lithium metaborate (Pna2₁) by mBJ -> calculated minimum direct gap minus fundamental gap with the modified Becke–Johnson potential 0.26 eV
Cr2V3Se6 (R3) by mBJ -> calculated minimum direct gap minus fundamental gap with the modified Becke–Johnson potential 0.01 eV
Li₂Ag₄O₃ (C2/m) by mBJ -> calculated minimum direct gap minus fundamental gap with the modified Becke–Johnson potential 0.07 eV
Cs₄PbSn₃ (Cc) by mBJ -> calculated minimum direct gap minus fundamental gap with the modified Becke–Johnson potential 0.04 eV
BeHBO₃ (P2₁) by mBJ -> calculated minimum direct gap minus fundamental gap with the modified Becke–Johnson potential 0.11 eV
CsYCdSe₃ (Cmcm) by mBJ -> calculated minimum direct gap minus fundamental gap with the modified Becke–Johnson potential 0.07 eV
Rh₂GeS₃ (P2₁) by mBJ -> calculated minimum direct gap minus fundamental gap with the modified Becke–Johnson potential 0.41 eV
GaHfSe₃ (P3m1) by mBJ -> calculated minimum direct gap minus fundamental gap with the modified Becke–Johnson potential 0.94 eV
wurtzite InSb (P63mc) by mBJ -> calculated minimum direct gap minus fundamental gap with the modified Becke–Johnson potential 0.00 eV
RbSn (C2/c) by mBJ -> calculated minimum direct gap minus fundamental gap with the modified Becke–Johnson potential 0.13 eV
Zr2OSe3 (P-3m1) by mBJ -> calculated minimum direct gap minus fundamental gap with the modified Becke–Johnson potential 0.63 eV
HfZrI₆ (P6̄2m) by mBJ -> calculated minimum direct gap minus fundamental gap with the modified Becke–Johnson potential 0.00 eV
CsLuHf₂O₆ (Immm) by mBJ -> calculated minimum direct gap minus fundamental gap with the modified Becke–Johnson potential 0.04 eV
CsNaSn2 (P21/c) by mBJ -> calculated minimum direct gap minus fundamental gap with the modified Becke–Johnson potential 0.04 eV
BaTeSe (Ima2) by mBJ -> calculated minimum direct gap minus fundamental gap with the modified Becke–Johnson potential 0.67 eV
Hg3Te2At2 (I213) by mBJ -> calculated minimum direct gap minus fundamental gap with the modified Becke–Johnson potential 0.05 eV
Sr2SnI6 (P-3m1) by mBJ -> calculated minimum direct gap minus fundamental gap with the modified Becke–Johnson potential 0.14 eV
chalcopyrite cadmium germanium phosphide (I4̄2d) by mBJ -> calculated minimum direct gap minus fundamental gap with the modified Becke–Johnson potential 0.00 eV
KSn2I5 (I4/mcm) by mBJ -> calculated minimum direct gap minus fundamental gap with the modified Becke–Johnson potential 0.07 eV
Cs2CdSn (Cmcm) by mBJ -> calculated minimum direct gap minus fundamental gap with the modified Becke–Johnson potential 0.00 eV
Cs₆Tl₂Pb₃Sn₄ (P1) by mBJ -> calculated minimum direct gap minus fundamental gap with the modified Becke–Johnson potential 0.08 eV
chalcopyrite copper indium sulfide (I4̄2d) by mBJ -> calculated minimum direct gap minus fundamental gap with the modified Becke–Johnson potential 0.00 eV
CsCuO (I4/mmm) by mBJ -> calculated minimum direct gap minus fundamental gap with the modified Becke–Johnson potential 0.00 eV
platinum disulfide (Fd3̄m) by mBJ -> calculated minimum direct gap minus fundamental gap with the modified Becke–Johnson potential 0.07 eV